Formula, Space group, Case, Functional, Result, observed
Cs3BP2, "C2/c, No. 15", -, r²SCAN+rVV10, calculated density 3.62 g cm⁻³; ΔE vs. competing phases -128 meV per atom; cohesive energy 3.21 eV per atom, "Cs3BP2 (phase not stated): density 3.548 g/cm³ (single crystal, calculated from X-ray cell)"
GaAlS2, P3m1, -, rev-vdW-DF2, calculated density 3.05 g cm⁻³; ΔE vs. competing phases 84 meV per atom, -
PbBiTe4, "P-3m1, No. 164", -, r²SCAN+rVV10, calculated density 7.48 g cm⁻³; cohesive energy 2.86 eV per atom, -
Cs2PbHgI6, "I4/m, No. 87", -, r²SCAN+rVV10, calculated density 5.35 g cm⁻³; ΔE vs. competing phases 41 meV per atom; cohesive energy 2.44 eV per atom, -
AgMg2InS4, Cm, -, r²SCAN, calculated density 3.51 g cm⁻³; ΔE vs. competing phases 39 meV per atom, -
SrZnSnSe4, "I222, No. 23", -, r²SCAN+rVV10, calculated density 5.06 g cm⁻³; cohesive energy 3.63 eV per atom, SrZnSnSe4 (orthorhombic): density 5.009 g/cm³ (X-ray density)
LiICl4, "P-1, No. 2", -, r²SCAN+D4, calculated density 3.02 g cm⁻³; ΔE vs. competing phases 6 meV per atom, -
AgO, "C2/m, No. 12", -, r²SCAN+rVV10, calculated density 7.94 g cm⁻³; ΔE vs. competing phases 20 meV per atom; cohesive energy 3.18 eV per atom; D(EF) 0.23 per eV per atom, AgO (P21/c): density 7.44 g/cm³ (298 K)
NaGa(SO4)2, C2/m, -, r²SCAN, calculated density 3.31 g cm⁻³; ΔE vs. competing phases -10 meV per atom; cohesive energy 4.45 eV per atom, -
K8Hf4Te3F18, "P63/m, No. 176", -, r²SCAN, calculated density 4.81 g cm⁻³; ΔE vs. competing phases 61 meV per atom; cohesive energy 4.86 eV per atom, -
LiSbS2, "P21/m, No. 11", -, r²SCAN+rVV10, calculated density 3.88 g cm⁻³; cohesive energy 3.42 eV per atom, -
YSn3As4, "I4/mmm, No. 139", -, r²SCAN, calculated density 6.35 g cm⁻³; cohesive energy 3.58 eV per atom; D(EF) 0.331 per eV per atom, -
Bi2CdZnO6, "R3, No. 146", -, vdW-DF3-opt2, calculated density 8.30 g cm⁻³; ΔE vs. competing phases 47 meV per atom, -
Ca3GaN, Pm-3m, -, r²SCAN, calculated density 2.96 g cm⁻³; ΔE vs. competing phases 49 meV per atom; cohesive energy 3.48 eV per atom; D(EF) 0.61 per eV per atom, -
BaSnS2, "P21/c, No. 14", -, r²SCAN+rVV10, calculated density 4.62 g cm⁻³; ΔE vs. competing phases -15 meV per atom; cohesive energy 4.49 eV per atom, "density 4.6298 g/cm³ (monoclinic, from X-ray cell)"
Rh5Zn2Ga37, P422, -, r²SCAN, calculated density 7.01 g cm⁻³; ΔE vs. competing phases 85 meV per atom; cohesive energy 3.21 eV per atom; D(EF) 0.28 per eV per atom, -
GeI3F, R3m, -, r²SCAN+rVV10, calculated density 4.15 g cm⁻³; ΔE vs. competing phases 29 meV per atom; cohesive energy 2.70 eV per atom, -
Zr2Zn, "I4/mmm, No. 139", -, GGA-PBEsol, calculated density 6.97 g cm⁻³; D(EF) 1.17 per eV per atom, -
CaZn2AsP, "P3m1, No. 156", -, r²SCAN, calculated density 4.62 g cm⁻³; ΔE vs. competing phases 6 meV per atom; cohesive energy 3.08 eV per atom, -
NaUTeO6, "Cm, No. 8", no spin, r²SCAN, calculated density 4.93 g cm⁻³; cohesive energy 5.04 eV per atom, -
La2ThO4F2, "P-3m1, No. 164", -, r²SCAN, calculated density 7.28 g cm⁻³; ΔE vs. competing phases 6 meV per atom; cohesive energy 7.16 eV per atom, -
V3BC2, "P-3m1, No. 164", -, r²SCAN, calculated density 5.70 g cm⁻³; cohesive energy 6.51 eV per atom; D(EF) 0.659 per eV per atom, -
Hg3ZrTe2Br6, "C2/m, No. 12", no spin, r²SCAN+rVV10, calculated density 6.11 g cm⁻³; cohesive energy 2.76 eV per atom, -
Sr2GaNbO6, "R-3, No. 148", -, r²SCAN+rVV10, calculated density 5.92 g cm⁻³; ΔE vs. competing phases -46 meV per atom; cohesive energy 6.13 eV per atom, -